Calculated properties

## atomic Cl on Al–Ni-terminated NiAl(110) in the presence of 7.5 adsorbed CH3 per nm², simulation cell of 0.94 nm² in the surface plane
optB88-vdW//rev-vdW-DF2 results
remark: the same calculation in rev-vdW-DF2 missed its lab check on clean surfaces; the layer has a lower arrangement that the search missed
binding energy to the surface (negative if bound): -3.74 eV
adsorption energy relative to that on the clean surface (positive = destabilized): -0.45 eV

## gas-phase dissociative ionization e⁻ + Cu(acac)(C2Me2) → Cu(acac)⁺ + MeC≡CMe + 2 e⁻, C2Me2: 2-butyne, acac: acetylacetonato
PBE0-D3(BJ)//ωB97X-D3(BJ) results
remark: not checked against measurements; the double hybrid and the other functionals disagree
Eth (thermochemical, 0 K): 9.17 eV